compound; system; functional; mean length of the stretching bonds [Å]
α-cristobalite SiO2(101) surface with 4.9 single silanol groups per nm²; "band of the Hf-O stretch of OH bonded to Hf (mixed with the bend of OH bonded to Hf; the higher in wavenumber of 2 such; one mode per cell) at the reacting site before the step Hf-O-H* + ZrCl4 → Hf-O-ZrCl3* + HCl (earlier: HfCl4 binds at O-H and loses Cl as HCl, then H2O replaces the grafted group's Cl with OH, releasing HCl (three times)), 1.6 nm² surface cell"; DFT (PBEsol); 1.993